Computed values

## V_O with 2 N substituted for 2 adjacent O near the amorphous SiO2/amorphous InGaZnO4 interface (model 2), 0.5 Å into the amorphous InGaZnO4 from interface 2
TASK results
remark: one site in one model; shallow levels aren't counted; the defect moves or rebonds away from this site; includes a wider rearrangement of the stack
stable charge state at the VBM of amorphous InGaZnO4: 4 e
equilibrium defect charge in the n-type limit, EF = EC of amorphous InGaZnO4: 0.00 e

## V_O complex with 2 N replacing 2 neighboring O, near the a-Al2O3/a-InGaZnO4 interface, 0.7 Å into the amorphous InGaZnO4 from interface 2
TASK results
remark: one site in one model; shallow levels aren't counted; the defect moves or rebonds away from this site; includes a wider rearrangement of the stack
stable charge state at the VBM of amorphous InGaZnO4: 4 e
equilibrium defect charge in the n-type limit, EF = EC of amorphous InGaZnO4: -2 e

## interstitial O near the interface of amorphous HfO2 on amorphous InGaZnO4, 1.4 Å into the amorphous InGaZnO4 from interface 1, bonded to 1 O at charge +2, bonded to 1 Ga + 3 Zn at charge -2
HISS results
remark: one site in one model; shallow levels aren't counted; includes a wider rearrangement of the stack; the defect moves or rebonds away from this site
stable charge state at the VBM of amorphous InGaZnO4: 2 e
equilibrium defect charge in the n-type limit, EF = EC of amorphous InGaZnO4: -2 e